First-principles data

Within DFT-PBEsol, InSe (space group I4/mmm) (+1% (001) biaxial strain) is found to have a density of states within about 0.2 eV of the Fermi energy of 0.146 states/eV per atom, an E_strain of 1.746 meV per atom and a mean in-plane stress (negative in compression) of 1.177 GPa.
Within DFT-r2SCAN, Fe6Co (space group R-3m) (pressure: 3 GPa) is found to have a density of states within about 0.2 eV of the Fermi energy of 0.561 states/eV per atom, a spin polarization ratio near the Fermi energy of -55.82 %, a maximum spin magnetic moment on a single atom of 2.858 Bohr magnetons and an orbital magnetic moment of the most magnetic element of 0.042 Bohr magnetons.
Within AM05, Sr3Zn (space group P4/mmm) (+1% (001) biaxial strain) is found to have a density of states within about 0.2 eV of the Fermi energy of 0.981 states/eV per atom and an avg. Fermi velocity vF of 3.321 10⁵ m/s.
Ti6O (space group P-31m) was studied in DFT-PBEsol, where its density of states within about 0.2 eV of the Fermi energy equals 0.753 states/eV per atom.
MgTiFe4 (space group F-43m) (+1% uniaxial strain parallel to [111]) was studied in DFT (LDA), where its density of states within about 0.2 eV of the Fermi energy equals 0.780 states/eV per atom, its spin polarization ratio near the Fermi energy equals 4.11 %, its maximum spin magnetic moment on a single atom equals 1.357 Bohr magnetons, its MAE per atom (> 0 for easy axis) equals -0.001 meV per atom, its K_MCA (> 0 for an easy axis) equals -0.016 MJ/m³ and its orbital magnetic moment of the most magnetic element equals 0.037 Bohr magnetons.
Nb5CoZn4 (space group P4/mmm) was studied in DFT-HSE06, where its density of states within about 0.2 eV of the Fermi energy equals 0.429 states/eV per atom, its spin polarization ratio near the Fermi energy equals 5.87 % and its maximum spin magnetic moment on a single atom equals 1.887 Bohr magnetons.
Within DFT-PBEsol, RuCo3GeSi3 (space group R3) is found to have a density of states within about 0.2 eV of the Fermi energy of 0.613 states/eV per atom, a spin polarization ratio near the Fermi energy of -39.98 % and a maximum spin magnetic moment on a single atom of 0.272 Bohr magnetons.
Within DFT-PBEsol, BaSrCaLaTe4 (space group P2/m) is found to have a density of states within about 0.2 eV of the Fermi energy of 0.323 states/eV per atom, a G_VRH of 22.80 GPa, a polycrystalline Young's modulus (Hill) of 57.83 GPa, a Poisson's ratio from the Hill-averaged bulk and shear moduli of 0.268, a polycrystalline longitudinal sound velocity of 3.636 km s⁻¹ and a polycrystalline transverse sound velocity of 2.047 km s⁻¹.
NbMoAuAl5 (space group Pmm2) was studied in r2SCAN-L, where its density of states within about 0.2 eV of the Fermi energy equals 0.336 states/eV per atom.
Within DFT-PBEsol, Fe3Rh2PtNi2 (space group Cm) is found to have a density of states within about 0.2 eV of the Fermi energy of 1.177 states/eV per atom, a spin polarization ratio near the Fermi energy of -9.06 % and a maximum spin magnetic moment on a single atom of 2.760 Bohr magnetons.
Within r2SCAN+rVV10, HfZrWSe6 (space group P312) is found to have a density of states within about 0.2 eV of the Fermi energy of 0.600 states/eV per atom.
L12 Fe3Ga (+2% uniaxial strain parallel to [110]) was studied in SCAN, where its density of states within about 0.2 eV of the Fermi energy equals 0.426 states/eV per atom, its avg. Fermi velocity vF equals 3.488 10⁵ m/s, its spin polarization ratio near the Fermi energy equals -46.80 % and its maximum spin magnetic moment on a single atom equals 2.542 Bohr magnetons. Measurements on unstrained Fe3Ga (Fm-3m) find an ordered moment of 2.18 μB (for Fe, 298 K, site D).
Within DFT (LDA), WGe2 (space group Fddd) is found to have a density of states within about 0.2 eV of the Fermi energy of 0.463 states/eV per atom.
Within DFT-r2SCAN, Ca3Zn3Hg (space group Imm2) is found to have a density of states within about 0.2 eV of the Fermi energy of 0.686 states/eV per atom.
CoAg2Cu2 (space group I4/mmm) (-1% (001) biaxial strain) was studied in mTASK, where its density of states within about 0.2 eV of the Fermi energy equals 0.375 states/eV per atom, its spin polarization ratio near the Fermi energy equals -33.89 % and its maximum spin magnetic moment on a single atom equals 2.008 Bohr magnetons.
Within DFT-r2SCAN, Fe3CoSi4 (space group R3) (+1.2% biaxial strain in the (0001) plane) is found to have a density of states within about 0.2 eV of the Fermi energy of 0.429 states/eV per atom, a spin polarization ratio near the Fermi energy of -63.37 % and a maximum spin magnetic moment on a single atom of 1.200 Bohr magnetons.